First-principles data

FeW3 (Fm-3m), (110) surface, film 4.4 angstroms in thickness | PBEsol | density of states within about 0.2 eV of the Fermi level 1.172 states/eV per atom | spin polarisation near the Fermi level 20.97 %
LaPtAuAl5 (Imm2), (100) surface, 8.3 Å film | vdW-DF-cx (remark: doubtful) | density of states within about 0.2 eV of the Fermi level 0.432 states/eV per atom
Co3Ni2Al5, slab cut parallel to the (101) plane, ≈11-Å-thick layer, film plane {510} in the underlying cubic frame, outermost Al exchanged for In | PBEsol | density of states within about 0.2 eV of the Fermi level 0.620 states/eV per atom | spin polarisation near the Fermi level -12.61 % | largest spin moment on one atom 1.308 μB
Pd5Te (C2/m), (110) surface, 9.2 Å film | HSEsol | density of states within about 0.2 eV of the Fermi level 0.419 states/eV per atom
Hf2ZrV2Se10 (C2/m), isolated sheet, 2 monolayers | BEEF-vdW | density of states within about 0.2 eV of the Fermi level 0.471 states/eV per atom | largest spin moment on one atom 1.297 μB
La5RuTe4 (I4/m) | PBEsol | density of states within about 0.2 eV of the Fermi level 0.869 states/eV per atom | shear modulus (Hill average) 27.52 GPa | Young's modulus (Hill average) 70.69 GPa | elastic constant C11 118.7 GPa | elastic constant C12 35.95 GPa | elastic constant C13 16.29 GPa
PdNi2Sn4 (C2/m) | BEEF-vdW | density of states within about 0.2 eV of the Fermi level 0.385 states/eV per atom
Y3NbRu4 (P4/mmm), (110) surface, film 9.3 angstroms in thickness | HSE06 | density of states within about 0.2 eV of the Fermi level 0.517 states/eV per atom
Cr4Al, (110) film, about 9 Å thick ({310} on the underlying cubic axes), with V for the outermost Cr | HSE06 | density of states within about 0.2 eV of the Fermi level 0.515 states/eV per atom
RhAg8 (I4/mmm), (001) surface, 8.1 Å film | r2SCAN (remark: doubtful) | density of states within about 0.2 eV of the Fermi level 0.293 states/eV per atom
TaWO4 (Pmn21), (100) surface, 8.3 Å film | HSE12s+SOC | density of states within about 0.2 eV of the Fermi level 0.197 states/eV per atom
TiRu2Pt2Al3 (P4mm), (110) surface, film 10.9 angstroms in thickness | PBEsol | density of states within about 0.2 eV of the Fermi level 0.456 states/eV per atom
K2N2F (C2/m), (010) surface, film 3.8 angstroms in thickness | PBEsol | density of states within about 0.2 eV of the Fermi level 0.954 states/eV per atom
Pd3As2 (Ibam), (010) surface, film 15.4 angstroms in thickness | r2SCAN | density of states within about 0.2 eV of the Fermi level 0.363 states/eV per atom
Pt3Cu4 (C2/m) | MGGAC | density of states within about 0.2 eV of the Fermi level 0.465 states/eV per atom
PdNiCu2 (R-3m), (10-10) surface, 6.0 Å film | PBEsol | density of states within about 0.2 eV of the Fermi level 1.000 states/eV per atom | largest spin moment on one atom 0.630 μB
CuGeSiP3 (Cm), (010) surface, film 7.5 angstroms in thickness | PBEsol | density of states within about 0.2 eV of the Fermi level 0.249 states/eV per atom
InBNP (Cm) | r²SCAN+D3(BJ) | density of states within about 0.2 eV of the Fermi level 0.222 states/eV per atom
SrPdAl3 (I4mm), (100) surface, film 13.0 angstroms in thickness | r²SCAN+rVV10 (remark: doubtful) | density of states within about 0.2 eV of the Fermi level 0.473 states/eV per atom
Y4CoPd (C2/c), (001) surface, 5.1 Å film | HSE06 | density of states within about 0.2 eV of the Fermi level 0.521 states/eV per atom
Ti2Pt2Pd (P4/mbm), (100) surface, film 10.9 angstroms in thickness | HSE06 | density of states within about 0.2 eV of the Fermi level 0.537 states/eV per atom
YNiAu (P21/c), (001) surface, film 3.4 angstroms in thickness | r2SCAN | density of states within about 0.2 eV of the Fermi level 0.583 states/eV per atom
MnFe2PdNi2 (P4/mmm), (110) surface, film 5.5 angstroms in thickness | PBEsol | density of states within about 0.2 eV of the Fermi level 0.889 states/eV per atom | spin polarisation near the Fermi level -49.31 % | largest spin moment on one atom 3.857 μB
Sr2N2F (C2/c), (010) surface, film 8.4 angstroms in thickness | SG4 | density of states within about 0.2 eV of the Fermi level 0.592 states/eV per atom